DFT (PBEsol) predicts that LiFe2P2 in Fmmm has a density of 4.844 g/cm^3, an average nearest-neighbour interatomic distance of 2.303 Å and a mean separation ⟨d⟩ between lithium and its 16 closest neighbors of 2.887 Å.
r2SCAN meta-GGA gives the orthorhombic AgAlZr(110) surface in Cmcm, No. 63 (9.1-Å-thick slab) an average DOS within approximately ±0.2 eV of the Fermi level of 0.717 states/eV per atom.
MACE-MPA-0 (machine-learned potential) gives Cu2InSi in P21/m a mean atomic volume of 16.3 Å³/atom.
DFT-LDA predicts that a Te-on-Sb substitution ($\mathrm{Te_{Sb}}$) in cubic BaKSb in F$\bar{4}$3m, No. 216 (on 1 of 8 sublattice sites) (remark: doubtful) has a total spin moment m$_s$ of the cell of 0.000 Bohr magnetons and a maximum site-projected spin moment of 0.000 Bohr magnetons.
Experiment gives SrTiO3 (Pm-3m) a band gap of 3.25 eV (cubic perovskite). HSE06 hybrid DFT predicts that cubic perovskite STO has a theoretical max. energy gap near E$_F$ of 3.313 eV and a theoretical HOMO-LUMO gap of 3.313 eV.
vdW-DF-C09 gives S substituting for Cl (site 2 of 3) in YBiCl6 in C2 (1 in 24) a total spin moment m$_s$ of the cell of 1 Bohr magnetons and a maximum site-projected spin moment of 0.819 Bohr magnetons.
DFT (PBEsol) gives a Br-on-O substitution ($\mathrm{Br_{O}}$) in cubic perovskite BaMoO$_3$ (on 1 of 24 sublattice sites) (remark: doubtful: the cell's symmetry or starting geometry may have kept it from a lower structure) a substitutional energy of 6.16 eV.
DFT-LDA gives the neutral Sb self-interstitial ($\mathrm{Sb_{i}}$) in tetragonal AlNb$_2$Sb$_3$ in P$\bar{4}$m2, No. 115 (supercell of 24 atoms) an average DOS within approximately ±0.4 eV of the Fermi level of 0.395 states/eV per atom.
TASK predicts that a P-on-Si substitution ($\mathrm{P_{Si}}$) in a sheet of silicon carbide (with 2.78% phosphorus) has a total spin moment m$_s$ of the cell of 1 Bohr magnetons and a maximum site-projected spin moment of 0.256 Bohr magnetons.
SCAN+rVV10 predicts that a Mg-on-Si substitution ($\mathrm{Mg_{Si}}$) (site 3 of 5) in orthorhombic GeSi in Pmm2, No. 25 (on 1 of 16 sublattice sites) (remark: doubtful: it includes the strain energy of another functional's geometry) has a substitutional energy of 1.79 eV.
r2SCAN meta-GGA gives the tetragonal plutonium oxychloride(100) surface in P4/nmm, No. 129 (7.9-Å-thick slab) a magnetic moment per atom of 1.67 μB/atom.
HSE06 hybrid DFT predicts that the hexagonal Au$_3$Cu$_2$Zn$_3$(10$\bar{1}$0) surface in P$\bar{6}$2m, No. 189 (18.1-Å-thick slab) has a theoretical energy band gap of 0.00 eV.